Task: estimate the HSE06 result for the (100) surface of Hf4VN4 (I4/m) (13.8 Å film).
Answer: vacuum work function 2.48 eV

Task: estimate the MS-B86bl result for a (001) film of Mo2Nb6Hf (slab thickness of about 9 Å, indexed in the ordered cell, Nb atoms nearest the surface replaced with V).
Answer: vacuum work function 3.60 eV

Task: estimate the r²SCAN result for the NbSiSb (100) surface (P4/nmm, No. 129) (film thickness 5.4 Å).
Answer: vacuum work function 4.40 eV

Task: estimate the PBEsol result for the (11-20) surface of TaSnSe2 (P-6m2) (8.5 Å film).
Answer: vacuum work function 4.22 eV

Task: estimate the PBEsol result for the Pd3Ir (100) surface (I4/mmm, No. 139) (film thickness 5.8 Å).
Answer: vacuum work function 5.29 eV

Q: What does HSE06 give for the ScSrAs (100) surface (I4/mmm, No. 139) (film thickness 8.7 Å)?
A: The vacuum work function is 3.06 eV.

Q: What does r²SCAN give for the (10-10) surface of BaAg2Al (P63/mmc) (4.0 Å film)?
A: The vacuum work function is 3.39 eV.

Task: estimate the r²SCAN result for the SnV2 (101) surface (I4/mmm, No. 139) (film thickness 12.1 Å).
Answer: vacuum work function 3.42 eV